DFT results

r²SCAN+rVV10 gives an N atom (bonded to 2 C and Si, and to Cu of the surface) of intact adsorbed SiMe2(NMe2)2 on clean (111)-oriented Cu2O surface (coverage 0.81 per nm²) (remark: another termination may be more stable; the surface is metastable, as it has a lower form) a smallest bonded N–C distance of 1.49 angstrom, a longest N–C bond length of 1.50 angstrom, a d_N-Si of 1.83 angstrom, a N–Cu bond length to the surface of 1.97 angstrom and a vertical position with respect to the top non-H surface atom prior to adsorption of 1.7 angstrom.
r²SCAN+rVV10 predicts that an N atom (in C7H12NOZr; bonded to 2 C and Zr, and to Hf of the surface) of the adsorbed product of the step O-Zr(C5H5)(NMe2)2* + H2O → O-Zr(C5H5)(NMe2)(OH)* + HNMe2 (earlier: ZrCp(NMe2)3 binds at O-H and loses NMe2 as HNMe2) on hydroxylated m-HfO2(-111) with terminal and bridging OH coverages of 2.3 and 2.3 nm⁻² (coverage 0.76 per nm²) (remark: the product may have lower forms) has a smallest bonded N–C distance of 1.47 angstrom, a longest N–C bond length of 1.48 angstrom, a d_N-Zr of 2.21 angstrom, a N–Hf bond length to the surface of 2.42 angstrom and a vertical position with respect to the top non-H surface atom prior to adsorption of 0.7 angstrom.
r²SCAN+rVV10 gives an N atom (in C8H24N4Ta; bonded to 2 C and Ta; accepting an H bond from N; one of 4 alike) of the adsorbed product of the step N-H* + Ta(NMe2)5 → N-Ta(NMe2)4* + HNMe2 on TiN(111) with a complete NH monolayer at the would-be N positions (coverage 1.08 per nm²) (remark: an idealized termination; the product may have lower forms) a smallest bonded N–C distance of 1.45 angstrom, a longest N–C bond length of 1.46 angstrom, a d_N-Ta of 2.14 angstrom, a H-bond distance as acceptor, measured to the H on the donor N of 1.88 angstrom and a vertical position with respect to the top non-H surface atom prior to adsorption of 2.7 angstrom.
r²SCAN+rVV10 gives an N atom (in C8H21HfN2S; bonded to 2 C and Hf; one of 2 alike) of the adsorbed product of the step O-Hf(NEt2)3* + H2S → O-Hf(NEt2)2(SH)* + HNEt2 (earlier: Hf(NEt2)4 binds at O-H and loses NEt2 as HNEt2) on α-cristobalite SiO2 (101) with silanol number α_OH = 4.9 nm⁻² (single silanols) (coverage 0.61 per nm²) (remark: the product may have lower forms) a smallest bonded N–C distance of 1.46 angstrom, a longest N–C bond length of 1.47 angstrom, a d_N-Hf of 2.01 angstrom and a vertical position with respect to the top non-H surface atom prior to adsorption of 2.6 angstrom.